First-principles data

Within r2SCAN, Cu$_{7}$Sn$_{3}$ (space group C2/m, #12) (-1.5% uniaxial strain along [001]) is found to have a lattice constant a of 14.44 Å, a lattice constant b of 3.917 Å, a lattice constant c of 5.364 Å, a density of 8.959 g/cm³, a mean distance to the nearest neighbour of 2.650 Å and a shortest distance from Sn to its first shell of neighbours of 2.622 Å.